Calculated properties

When Au on Ti's site in tetragonal SrTiO3 (I4/mcm) (charge +1, atom: Au with 6 O at 1.98 Å, part of the defect) is calculated with HSE06 ΔSCF on r2SCAN geometries (remark: such values missed their lab check, which had only other elements; the frozen core may make Au's shifts too large), the Au 4f core-level binding energy shift relative to substitutional Au on the Ti site in charge state -3 is 4.96 eV.